a 2-atom Ir cluster on monolayer h-BN, unreacted with the surface by HSE06+D3(BJ)//r2SCAN+rVV10 (remark: the same calculation in r2SCAN+rVV10 missed its lab check) → energy of the heaped or upright form less the flat-lying form -0.49 eV
2-atom gold nucleus on clean WC(0001) (W-terminated), unreacted adsorbed state by DFT (PBEsol) (remark: the same calculation in r2SCAN+rVV10 missed its lab check) → energy of the heaped or upright form less the flat-lying form 1.80 eV
Ru_n (n = 4) on bare rutile-phase TiO₂(110), unreacted adsorbed state by HSE06+D3(BJ)//r2SCAN+rVV10 (remark: the same calculation in r2SCAN+rVV10 missed its lab check; depends on the slab's thickness) → energy of the heaped or upright form less the flat-lying form 0.25 eV
a 4-atom Rh cluster on a free monolayer of MoS2, with one top S in 16 missing, unreacted with the surface by DFT (PBEsol) (remark: the same calculation in r2SCAN+rVV10 missed its lab check; rests on an intact structure that is metastable against reacting with the surface) → energy of the heaped or upright form less the flat-lying form 0.36 eV
Rh_3/θ-TaN(0001) with 1 ML NH occupying the next N sites, unreacted adsorbed state by r2SCAN+rVV10 (remark: this method missed its lab check; rests on an intact structure that is metastable against reacting with the surface; the program warned about an electronic state; the slab's magnetism may be an artefact; an idealized termination) → energy of the heaped or upright form less the flat-lying form -0.84 eV
a 5-atom Fe cluster on monolayer WSe2, unreacted with the surface by DFT (PBEsol) (remark: the same calculation in r2SCAN+rVV10 missed its lab check) → energy of the heaped or upright form less the flat-lying form -1.19 eV
3-atom Bi cluster on the bare α-Al₂O₃(0001) surface, unreacted adsorbed state by r2SCAN+rVV10 (remark: this method missed its lab check; the flat form isn't level) → energy of the heaped or upright form less the flat-lying form 0.89 eV
Cu_5 on H-terminated Si(100)-(2×1), one H per dimer atom, unreacted adsorbed state by r2SCAN+rVV10 (remark: this method missed its lab check; rests on an intact structure that is metastable against reacting with the surface) → energy of the heaped or upright form less the flat-lying form 0.18 eV
Cu_6 cluster adsorbed on the α-cristobalite SiO₂(101) surface at a coverage of 4.9 single silanols/nm², unreacted adsorbed state by HSE06+D3(BJ)//r2SCAN+rVV10 (remark: the same calculation in r2SCAN+rVV10 missed its lab check; the flat form isn't level) → energy of the heaped or upright form less the flat-lying form -0.26 eV
Pd_5 cluster on the clean m-HfO₂(1̄11) surface, unreacted adsorbed state by rev-vdW-DF2 (remark: the same calculation in r2SCAN+rVV10 missed its lab check) → energy of the heaped or upright form less the flat-lying form -0.76 eV
Ta_6 on clean TaC(100), unreacted adsorbed state by RPBE (remark: the same calculation in r2SCAN+rVV10 missed its lab check; a larger cell may hold a lower, longer shape) → energy of the heaped or upright form less the flat-lying form 1.13 eV
Ir_3 cluster supported on a MoSe₂ monolayer, unreacted adsorbed state by rev-vdW-DF2 (remark: the same calculation in r2SCAN+rVV10 missed its lab check; the flat form isn't level) → energy of the heaped or upright form less the flat-lying form -0.60 eV